DFT results

## hydroxylated monoclinic ZrO₂(1̄11) with 4.5 bridging OH nm⁻², bis(ethylcyclopentadienyl)ruthenium adsorbed on a full inhibitor layer of (dimethylamino)trimethylsilane (bound by SiMe3(NMe2) + H* → SiC3H9* + C2H7N; 3.0 per nm²), less one molecule per cell,, 1.33 nm² supercell
r²SCAN+rVV10 results
shortest C–Zr distance between the molecule and the surface (C in the molecule, Zr in the surface): 3.19 Å
Δz of the precursor's Ru from the undisturbed layer's top heavy atom, positive above it: 0.5 Å
net QTAIM (Bader) charge of the adsorbed species: 0.03 e